Computed values

Calculations on cotunnite-type SrH2 (space group Pnma) with hybrid DFT (HSE06) yield a theoretical smallest direct band-gap energy Eg,dir of 4.91 eV.